Computed values

r²SCAN+rVV10 predicts that MgTlI3 (P21/m) has a calculated band gap of 2.91 eV.

DFT (PBEsol) gives Mg2YNbO6 (#146) (remark: doubtful) a hole conductivity effective mass (directional harmonic mean) of 3.596 m₀.

optB88-vdW gives diyttrium carbide electride (#166) (under biaxial strain of +1.6% in the (0001) plane) an average DOS within approximately ±0.2 eV of the Fermi level of 0.957 states/eV per atom, a Fermi velocity averaged over the Fermi surface of 2.009 10⁵ m/s, an energy difference ΔE with respect to the unstrained lattice of 6.456 meV per atom and a direction-averaged in-plane stress σip (positive for tension) of 2.841 GPa.

DFT (r2SCAN) gives CsPb2F5 (#139) (uniaxial [100] strain of +0.8%) (remark: without LO-TO splitting) a highest optical phonon frequency at Γ of 310 cm-1.